Simulation summary

Compound; Space group; Case; Theory; Remark; Result
orthorhombic Hf0.5Zr0.5O2(100) on amorphous SiO2; -; "O atom (bonded to 2 Zr at 2.04 to 2.08 Å and 1 Hf at 2.15 Å; 1.9 Å into the orthorhombic Hf0.5Zr0.5O2 from the interface) in a stack"; HSE06 ΔSCF; "atoms' shifts narrowly missed their lab check; one small model of the interface; the alloy is an ordered stand-in"; O 1s core-electron binding-energy shift ΔE_b against the site-averaged value inside orthorhombic Hf0.5Zr0.5O2 -0.21 eV
cubic Ir; Fm-3m; Ga on Ir's site at the coherent twin boundary on (111); r2SCAN; not checked against measurements; segregation energy at the site closest to the fault plane (negative = bound) -0.133 eV